DFT results

Task: estimate the r2SCAN on HSE06 geometries result for a substitutional Cl atom ($\mathrm{Cl_{C}}$) in diamond (C) (charge +1, spin 1, about C2v symmetry, nucleus: C with 3 C at 1.48 Å and 1 Cl at 2.03 Å, with the most spin, mean of 2 alike) (remark: in a test radical the isotropic part was over 25% off the all-electron value).
Answer: A$_{iso}$(¹³C) 87.1 MHz and anisotropic ¹³C HFC A$_{aniso}$ (A∥ = A$_{iso}$ + 2A_aniso) 39.9 MHz

Task: estimate the PBEsol on HSE06 geometries result for a C vacancy paired with an O dopant on a C site ($\mathrm{V_{C}}$–$\mathrm{O_{C}}$) in 3C-SiC (F$\bar{4}$3m) (3C polytype, charge +1, spin 1/2, about Cs symmetry, nucleus: C with 4 Si at 1.87 to 1.90 Å, 1.87 Å from the atom with the most spin, mean of 2 alike).
Answer: A$_{iso}$(¹³C) 18.5 MHz, anisotropic ¹³C HFC A$_{aniso}$ (A∥ = A$_{iso}$ + 2A_aniso) 4.97 MHz and spin density integrated over the atom's Voronoi cell 0.050 electrons